The reaction Hf(MeCp)2Me(OMe) → Hf(MeCp)2(OMe)* + Me* (Hf(MeCp)2Me(OMe) = methoxo(methyl)bis(methylcyclopentadienyl)hafnium) on Cu native-oxide surrogate, Cu2O(100) with 5.6 bridging OH per square nanometer (1.43 nm² cell) was studied in r2SCAN+rVV10, where its dTS(Hf–O) of the bond formed in the reaction equals 2.31 Å, its dTS(C–Cu) of the bond formed in the reaction equals 2.12 Å, its dTS(Hf–C) of the bond cleaved in the reaction equals 2.47 Å and its lower limit on the imaginary-mode wavenumber at the TS equals 47 cm⁻¹.